According to LDA, ordered In$_{0.5}$Ga$_{0.5}$S$_{0.5}$Se$_{0.5}$ [P$\bar{6}$m2, hexagonal] (at 6 GPa) has a calculated minimum direct band gap of 0.857 eV.

According to PBEsol, WCoNi$_{2}$ [Pmmm, orthorhombic] (remark: not the ground state) has a net magnetic moment μ of 0.00 μ_B/atom.

According to PET-MAD-S 1.6 (machine-learned potential), TaPdGe [P4/nmm, tetragonal] has an enthalpy of formation of -0.28 eV per atom.

At the MACE-MPA-0+D3(BJ) (machine-learned potential) level, HfSi$_{2}$O$_{6}$ [C222, orthorhombic] (uniaxial strain ε = -1% along [010]) shows an atomic volume of 16.8 Å^3/atom.